First-principles data

r2SCAN, static, by perturbation theory run on Te2O5 (ditellurium pentoxide) (P2_1, no. 4) finished: static SHG coefficient d for parallel polarizations in the optimal direction = 26.83 pm/V, d_powder(ω = 0) = 15.25 pm/V
r2SCAN, for the best-conducting or the mean polarisation run on Cu4Zn3Ga (P4/mmm, no. 123) finished: lowest plasmon energy for the most conductive or the average polarisation = 13.92 eV
r2SCAN run on Fe3B2 (P4/mbm, no. 127) finished: ρ_calc = 7.12 g/cm^3, energy relative to competing phases = -4 meV per atom, atomisation energy per atom = 5.52 eV atom⁻¹, DOS(EF) = 0.43 per eV per atom
PBEsol run on Ca6HfS8 (Fm-3m), temperature: 300 finished: phonon contribution to the thermal conductivity along c at 300 K (Peierls–Boltzmann equation, GGA-PBEsol) = 5.58 W m-1 K-1
r2SCAN run on Bi2O2(SO4) (C2/c, no. 15) finished: K0 = 92 GPa
PBEsol+U run on vanadium dioxide(M1) (remark: without LO-TO splitting) finished: highest-frequency Γ mode without LO–TO splitting = 801 1/cm [experimental value: highest zone-centre phonon = 710 cm⁻¹ (low-temperature phase, infrared-active, E perpendicular to a_m, infrared spectroscopy)]
r2SCAN run on Sc2PbS (R-3m) finished: formation enthalpy = -1.30 eV atom⁻¹
r2SCAN+U run on Cu2Co(AsO4)2 (P-1, no. 2) finished: magnetization M = 0.00 Bohr magnetons per atom